DFT (LDA) gives the chromium nitride Cr$_8$N (space group P4$_2$/mnm, no. 136) (remark: doubtful: it includes the strain energy of another functional's geometry) a heat of formation of -0.12 eV atom⁻¹.